compound; symmetry; method; result
Ag4Au5; I4/mmm; r²SCAN; "unscreened free-electron (Drude) plasma energy 8.27 eV; smallest principal value of unscreened ħω_p 7.93 eV; plasmonic quality factor −ε1/ε2 at 633 nm 6.0; solar absorptance at zero transmittance 15 %; light transmittance τv of a 10 nm layer 57 %; hyperbolic bandwidth 0.00 eV"
Ca4PdSn8; Pmm2; r²SCAN; "optical absorption per unit volume of a small spherical particle in water between 400 and 700 nm 24 μm²/μm³; optical absorption per unit volume of a small spherical particle in water between 700 and 1350 nm 3.4 μm²/μm³"
Li2CdSiO4; Pnma; r²SCAN; "principal EFG component Vzz at the Li site 0.055 ×10²¹ V/m²; quadrupole asymmetry parameter for lithium 0.63; Li NQCC (absolute value) 0.053 MHz; highest nuclear quadrupole resonance frequency of lithium 0.028 MHz; principal EFG component Vzz at the Cd site -8.63 ×10²¹ V/m²; quadrupole asymmetry parameter for cadmium 0.61"
Mn3Au4; I4/mmm; r²SCAN; calculated energy gap 0.00 eV
ScMgSn2; P4/mmm; r²SCAN; "Sc 3d partial density of states at the Fermi level per eV per Sc atom 0.93; Sn 5s partial density of states at the Fermi level per eV per Sn atom 0.077; Sn 5p partial density of states at the Fermi level per eV per Sn atom 0.37"
VP4O12; C2/m; r2SCAN+U; m(V) 0.82 Bohr magnetons
NiSnSe; Pca2_1; r²SCAN; D(EF) with spin-orbit interaction 0.12 per eV per atom
C26H34N8NiO6S2; P-1; r2SCAN+rVV10; "average partial charge on nitrogen by Bader partitioning -0.88 e; average partial charge on hydrogen by Bader partitioning 0.10 e; average partial charge on nickel by Bader partitioning 1.33 e; average partial charge on carbon by Bader partitioning 0.26 e; average partial charge on oxygen by Bader partitioning -0.77 e; average partial charge on sulfur by Bader partitioning 0.13 e"
ScW3B4; Pmm2; r²SCAN; heat of formation -0.51 eV per atom
C24H18Cu2I2N4O3; C2; r2SCAN+rVV10; "calculated minimum direct band gap 1.44 eV; calculated Eg (with SOC) 1.40 eV"
Fe5Pd6Pt; Immm; r²SCAN; "magnetization 1.29 T; spin polarization at EF -52 %"
NiRu4Ir; Amm2; r²SCAN; (ρλ)_max (worst transport axis) 16.4 ×10⁻¹⁶ Ω m²
Pd5Au2In; I4/mmm; r²SCAN; "unscreened free-electron (Drude) plasma energy 4.27 eV; smallest principal value of unscreened ħω_p 3.59 eV; plasmonic quality factor −ε1/ε2 at 633 nm 0.49; solar absorptance at zero transmittance 33 %; light transmittance τv of a 10 nm layer 26 %; hyperbolic bandwidth 0.00 eV"
C16H12Mn3N2O16; P-1; r2SCAN+rVV10; "slope of Eg versus pressure -162 meV/GPa; calculated volume deformation potential of the band gap aV 5.17 eV; calculated change in the smallest direct energy gap per unit volumetric strain 5.13 eV; logarithmic volume derivative of the magnetic moment 0.01; bulk modulus 31.8 GPa"
La3Zn3Ga8; C2/m; r²SCAN; "La 5d partial density of states at the Fermi level per eV per La atom 0.61; La 4f partial density of states at the Fermi level per eV per La atom 0.085; Zn 3d partial density of states at the Fermi level per eV per Zn atom 0.012; Ga 4s partial density of states at the Fermi level per eV per Ga atom 0.053; Ga 4p partial density of states at the Fermi level per eV per Ga atom 0.23"
Sc3Pd4Zn; R-3m; r²SCAN; "elastic stiffness constant C11 175 GPa; elastic stiffness constant C12 108 GPa; elastic stiffness constant C13 94.2 GPa; elastic stiffness constant C33 187 GPa; elastic stiffness constant C44 12.2 GPa; elastic stiffness constant C14 -4.5 GPa"